Simulation summary

Ni3Ag2In in C2, no. 5 by WC -> theoretical E_g 0.0 eV
Sc2Al2GaN5 in R-3m by PBEsol0 -> theoretical E_g 3.1 eV